GeSi2 (space group Imma) by PBE → computed minimum direct band gap 0.949 eV